Calculated properties

α-cristobalite SiO₂ (101) with silanol number αOH = 4.9 nm⁻² (single silanols), surface O atom (bonded to Si, and to Al of the adsorbate; 0.3 Å below the adsorbate-free surface's top heavy atom) beside the adsorbed product of the step O-AlMe(OiPr)* + H → O-Al(OiPr)* + CH4 (earlier: AlMe2(OiPr) monomer binds at O-H and loses Me as CH4), coverage 0.61 per nm²; r2SCAN+rVV10 (remark: the product may have lower forms); bond length O-Si 1.59 Å; bond length O-Al (to the adsorbate) 1.73 Å